Simulation summary

* wurtzite AlN (P6₃mc), beryllium–zirconium complex (BeAl–ZrAl), charge +1, spin 1/2, about C1 symmetry, nucleus: N with 3 Al at 1.88 to 1.89 Å, with the most spin: PBEsol on HSE06 geometries isotropic part of the nitrogen-14 hyperfine tensor 15.3 MHz, dipolar hyperfine coupling T of ¹⁴N (A∥ = A_iso + 2T) 28.0 MHz, ¹⁴N nuclear quadrupole coupling constant 4.52 MHz, Voronoi spin population of the atom 0.611 electrons
* h-BN, boron–silicon complex (BN–SiB), at the measured lattice, charge 0, spin 1/2, about Cs symmetry, nucleus: N with 3 B at 1.45 to 1.46 Å, 3.18 Å from the atom with the most spin: HSE06 isotropic part of the nitrogen-14 hyperfine tensor 2.93 MHz, dipolar hyperfine coupling T of ¹⁴N (A∥ = A_iso + 2T) 0.95 MHz, ¹⁴N nuclear quadrupole coupling constant -0.17 MHz, ηQ 0.39, Voronoi spin population of the atom 0.017 electrons, spin-up minus spin-down s occupation in the atom's PAW sphere 0.001 electrons
* β-Si₃N₄ (P6₃/m), hafnium–oxygen complex (Hf_Si–Oᵢ), charge -1, spin 1/2, about C1 symmetry, nucleus: N with 3 Si at 1.71 to 1.72 Å, 4.31 Å from the atom with the most spin: HSE06 (remark: this charge is never the stable one) isotropic part of the nitrogen-14 hyperfine tensor 2.10 MHz, dipolar hyperfine coupling T of ¹⁴N (A∥ = A_iso + 2T) 0.97 MHz, ¹⁴N nuclear quadrupole coupling constant -2.32 MHz, ηQ 0.17, Voronoi spin population of the atom 0.015 electrons, spin-up minus spin-down s occupation in the atom's PAW sphere 0.001 electrons
* sinoite (Si₂N₂O), phosphorus–phosphorus complex (PSi–PSi), charge +1, spin 1/2, about C1 symmetry, nucleus: N with 1 P at 1.67 Å and 2 Si at 1.75 Å, 1.67 Å from the atom with the most spin: DD-PBE0 on HSE06 geometries (remark: this charge is never the stable one) isotropic part of the nitrogen-14 hyperfine tensor 29.2 MHz, dipolar hyperfine coupling T of ¹⁴N (A∥ = A_iso + 2T) 3.56 MHz, ¹⁴N nuclear quadrupole coupling constant -2.95 MHz, Voronoi spin population of the atom 0.069 electrons
* wurtzite GaN, arsenic–iron complex (AsN–FeGa), charge -1, spin 2, about C1 symmetry, nucleus: N with 4 Ga at 1.95 to 1.98 Å, 2.69 Å from the atom with the most spin: r2SCAN on HSE06 geometries (remark: in a test radical the isotropic part was over 25% off the all-electron value) isotropic part of the nitrogen-14 hyperfine tensor 5.64 MHz, dipolar hyperfine coupling T of ¹⁴N (A∥ = A_iso + 2T) 0.46 MHz